Within DFT-PBE, the (100) surface of PtNi3 in C2/m (12.7 Å film) is found to have a mean distance to the nearest neighbour of 2.522 Å, a distance between the film's outermost nuclei of 10.68 Å and a shortest distance between two atoms of 2.487 Å.

Within PET-OMat-S (machine-learned potential), a Ti_Mo center in Ta2W2Mo in R3m (1 out of 7) is found to have a substitution energy of 0.34 eV.

Bi substituting for W in hexagonal WC in P-6m2 (1 in 18) was studied in r²SCAN+rVV10, where its density of states within about 0.4 eV of the Fermi level equals 0.181 states/eV per atom.

Within PW91, the (110) surface of MnAu2Al in Fm-3m (4.5 Å film) (remark: doubtful: it includes the strain energy of another functional's geometry) is found to have a surface energy of 1.14 J/m².